Computed values

| formula | space group | case | theory | remark | hole trapping cross-section at room temperature, direct multiphonon mechanism, trap charge +1 before capture [cm²] |
|---|---|---|---|---|---|
| β-Si₃N₄ | P6₃/m | Si_N-Vac_N, N sites with 3 Si ligands, mean bond length 1.73 Å, and 3 Si ligands, mean bond length 1.74 Å, net spin moment 0 μB when the charge is +2 and 1 μB when it is +1, metastable geometry at charge +1 | r2SCAN + one-dimensional multiphonon theory with HSE06 coupling | such values missed their lab check badly, and real capture can be far faster | 2.2e-23 |